DFT results

Sb4O4(SO4)(OH)2 (Pca21) by r2SCAN => closest O–H contact distance 0.97 angstrom, closest O–S contact distance 1.47 angstrom, closest Sb–O contact distance 1.96 angstrom